First-principles data

crystal; symmetry; method; remark; result; measured
MnAsO4; P2_1/c, monoclinic; r2SCAN+U; -; "maximum atomic magnetic moment μ_max 3.33 μ_B; magnetisation μ_0M 0.00 T; min(E_non-FM) − E_FM -2 meV per magnetic atom"; -
FeF2; Cm, monoclinic; PBE; -; "maximum atomic magnetic moment μ_max 3.46 μ_B; magnetisation μ_0M 0.00 T; min(E_non-FM) − E_FM -3 meV per magnetic atom"; "FeF2 (P42/mnm): ordered moment = 4 μB (for Fe, 23 K); FeF2 (amorphous): saturation moment per atom = 1.3 μB (film, approximate; saturated at high field, below 21 K, magnetization)"
VMnBr6; R-3, rhombohedral; r2SCAN+U+rVV10; -; "maximum atomic magnetic moment μ_max 4.49 μ_B; magnetisation μ_0M 0.34 T; Fermi-level spin polarization magnitude 100 %; min(E_non-FM) − E_FM 8 meV per magnetic atom"; -
Ni2LiF5; I4_1/amd, tetragonal; r²SCAN; -; "maximum atomic magnetic moment μ_max 1.71 μ_B; magnetisation μ_0M 0.00 T; min(E_non-FM) − E_FM -6 meV per magnetic atom"; -
MoWCl6; P-31c, trigonal; r2SCAN+U+rVV10; -; "maximum atomic magnetic moment μ_max 2.12 μ_B; magnetisation μ_0M 0.00 T; min(E_non-FM) − E_FM -27 meV per magnetic atom"; -
In4CoMgSr; P4/mmm, tetragonal; r²SCAN; -; "maximum atomic magnetic moment μ_max 1.53 μ_B; magnetisation μ_0M 0.00 T; Fermi-level spin polarization magnitude 0.0 %; min(E_non-FM) − E_FM -119.6 meV per magnetic atom"; -
V4CrO5; C2/m, monoclinic; r2SCAN+U; -; "maximum atomic magnetic moment μ_max 2.56 μ_B; magnetisation μ_0M 0.00 T; Fermi-level spin polarization magnitude 0.0 %; min(E_non-FM) − E_FM -333 meV per magnetic atom"; -
NiCoMn2O6; R3; r2SCAN+U; -; "maximum atomic magnetic moment μ_max 2.58 μ_B; magnetisation μ_0M 0.12 T; min(E_non-FM) − E_FM -59 meV per magnetic atom"; -
LiNiVO4; Imma; r2SCAN+U; -; "maximum atomic magnetic moment μ_max 1.68 μ_B; magnetisation μ_0M 0.00 T; min(E_non-FM) − E_FM -2 meV per magnetic atom"; -
CuSi2O5; Imm2, orthorhombic; r2SCAN+rVV10; -; "maximum atomic magnetic moment μ_max 0.69 μ_B; magnetisation μ_0M 0.00 T; min(E_non-FM) − E_FM -3 meV per magnetic atom"; -
MoVCaO6; Cm, monoclinic; r²SCAN; the magnetic order is undecided; "maximum atomic magnetic moment μ_max 0.47 μ_B; magnetisation μ_0M 0.10 T; min(E_non-FM) − E_FM 1 meV per magnetic atom"; -
La2Sb; I4/mmm; r²SCAN; -; "maximum atomic magnetic moment μ_max 0.21 μ_B; magnetisation μ_0M 0.10 T; Fermi-level spin polarization magnitude 13 %; min(E_non-FM) − E_FM 3 meV per magnetic atom"; -